According to PBE0, BaLu2O4 (space group Cmcm) has a magnetic moment of 0.00 μ_B/atom.
At the DFT-r2SCAN level, tetragonal Er2Ni2Cd (space group No. 127) shows a density ρ of 9.87 g/cc, an energy above the convex hull of competing phases of 21 meV per atom and an electronic density of states at the Fermi level N(EF) of 0.67 per eV per atom.
At the DFT-HSE06 level, orthorhombic NbICl3 (space group No. 71) shows a computed lowest direct bandgap of 2.03 eV.
According to HSE06, with r²SCAN's spin-orbit correction, GeSiO4 (space group P3121) (wavelength: 193, thickness: 2000, diameter: 80, bias: 5, gap: HSE06, bands: semilocal) has a computed energy gap of the photodiode's absorbing layer of 6.51 eV.
At the DFT-r2SCAN level, hexagonal GaP shows a r2SCAN phonon thermal conductivity in the a direction at 300 K from Boltzmann transport theory of 111.19 W/m-K, a κph(300 K) parallel to b from the Peierls–Boltzmann equation at the r²SCAN level of 111.19 W/m-K, a r2SCAN BTE lattice thermal conductivity along c at 300 K of 103.86 W/m-K, a phonon mean free path at which the normalized cumulative κL reaches 0.5 (BTE with r2SCAN, T = 300 K) of 1081.2 nm, a Tr(κL)/3 of the isotopically pure material at 300 K (BTE, r2SCAN functional) of 119.81 W/m-K and a four-phonon scattering fraction for heat-carrying modes at 300 K from the Boltzmann transport equation with r2SCAN of 18.9 %. Measurements on GaP (F-43m) find a thermal conductivity of 0.77 W/(cm K) (300 K, n-type).
At the DD-RSH-CAM with spin-orbit coupling level, monoclinic ordered CuGaSe1.5S0.5 (space group No. 5) shows a computed E_gap of 2.02 eV. In experiments on CuGaSe1.5S0.5 (alloy, I-42d), the optical gap is 1.67 eV (absorption).
At the DFT-r2SCAN level, Hf6In2N (space group Fm-3m) shows a volume of 19.4 Å^3/atom.
At the DFT-r2SCAN level, monoclinic Sc2AlN (space group No. 15) shows a bulk elastic modulus of 110 GPa.
At the r²SCAN+rVV10 level, Mg4ZnIn3 (space group P4/mmm) shows a heat of formation of -0.11 eV per atom.
At the DFT-PBEsol level, orthorhombic Y3RuGe2 (space group No. 62) shows a bulk elastic modulus of 82 GPa.
According to DFT-r2SCAN, the (20-1) surface of Fe5Pd7 (space group C2/m) has a workfunction of 4.62 eV.
At the DFT-r2SCAN level, tetragonal Ti2Nb5 (space group No. 139) shows a volume of 17.9 Å^3/atom.
According to r²SCAN+rVV10, orthorhombic Sr2ZnS3 (space group No. 62) has a lowest exciton binding energy including phonon screening of 0.0659 eV, a phonon-screened radius of the lowest exciton of 10.9 Å, a ħω_ph at 90% of cumulative ionic screening of 41 meV and an ionic-screening reduction in Eb relative to its value with electronic screening only (lowest exciton, direct or indirect) of 57 %.
According to DFT-r2SCAN, hexagonal Zr6CoBi2 (space group No. 189) has a shear modulus G of 63 GPa and a Young's modulus E of 160 GPa.
At the r²SCANh level, triclinic LiPbP3O9 (space group No. 2) shows a computed E_gap of 6.00 eV.
At the r²SCANh level, monoclinic Ga2Ti2O7 (space group No. 14) shows a magnetic moment of 0.00 μ_B/atom.